Computed values

## Mn3CoGa4 (P4/mmm, #123)
MACE-MPA-0 (machine-learned potential) results
bulk modulus B0: 123 GPa

## FeNO4 (C2, #5)
PET-OMat-S (machine-learned potential) results
bulk modulus B0: 40 GPa

## Y2AsP (P4/mmm, #123)
SevenNet-0 (machine-learned potential) results
bulk modulus B0: 78 GPa

## ScInTe2 (R-3m, #166)
DFT-r2SCAN results
bulk modulus B0: 34 GPa

## Cu2HgSiS3Se (Cm, #8)
DFT-r2SCAN results
bulk modulus B0: 76 GPa

## Hf2NiAl3 (R-3m, #166)
DFT-PBEsol results
bulk modulus B0: 139 GPa

## Fe3Pd2Pt4Ni3 (P2/m, #10)
PET-OMat-S (machine-learned potential) results
bulk modulus B0: 129 GPa

## Ce2CuO4 (I4/mmm)
MACE-MPA-0 (machine-learned potential) results
bulk modulus B0: 141 GPa